crystal & symmetry & system & method & formation energy from the elements [eV atom⁻¹] \\
\hline
Bi3NiO6 & P63/mcm & - & r²SCAN+U+rVV10 & -1.07 \\
Tl$_{2}$ZrO$_{3}$ & P2$_{1}$/m & spin-restricted & r²SCAN & -2.17 \\
Pt2Au2IrO5 & P4/mbm & - & r²SCAN & -0.17 \\
CaRu2Si & Pmma & - & r²SCAN & -0.15 \\
CuCoO$_{2}$ & R-3m & - & r²SCAN+U & -1.06 \\
InAsSe$_{3}$ & Pmn2$_{1}$ & - & r²SCAN+rVV10 & -0.32 \\
Ba3Zn2O5 & C2/c & - & r²SCAN & -2.36 \\
MnGeSb2 & I-42d & - & r²SCAN+rVV10 & 0.06 \\